Calculated properties

Q: What does HSE give for Pt on a lattice site (Pt_C) in C [Fd3̄m, no. 227] (charge -1, spin 3/2, about Td symmetry, nucleus: C with 4 C at 1.52 to 1.54 Å, 5.06 Å from the atom with the most spin, mean of 12 alike)?
A: The isotropic ¹³C hyperfine coupling a is 1.64 MHz, the axial ¹³C hyperfine coupling b (A∥ = a + 2b) is 0.35 MHz, the net spin on the atom (in its Voronoi cell) is 0.006 electrons, the net s spin on the atom (in its PAW sphere) is 0.001 electrons and the net p spin on the atom (in its PAW sphere) is 0.004 electrons.

Task: estimate the HSE result for antisite Si on the C sublattice paired with vanadium on the Si site in 4H-SiC (4H polytype, charge -1, spin 1, on the quasi-cubic site of C and the quasi-cubic site of Si, about C3v symmetry, nucleus: C with 3 Si at 1.83 to 1.84 Å and 1 V at 2.00 Å, 2.0 Å from the atom with the most spin, mean of 3 alike).
Answer: isotropic ¹³C hyperfine coupling a -10.3 MHz, axial ¹³C hyperfine coupling b (A∥ = a + 2b) 1.47 MHz, net spin on the atom (in its Voronoi cell) 0.010 electrons, net s spin on the atom (in its PAW sphere) -0.003 electrons and net p spin on the atom (in its PAW sphere) -0.011 electrons